DFT results

According to r2SCAN+U, PbMnO2 [Pnma] has a volume of 17 Å³/atom.
Measurements on BaB2O4 (R3c) find a band gap of 6.2 eV (direct). According to r2SCAN, BaB2O4 [R3c, no. 161] has a calculated band gap of 5.5 eV.
According to r2SCAN+rVV10, Ca3U2Cl12 [P-3] has a volume of 24 Å³/atom.
At the r2SCAN level, CaAgCuO4 [C2/c, no. 15] shows a calculated least direct gap of 1.12 eV.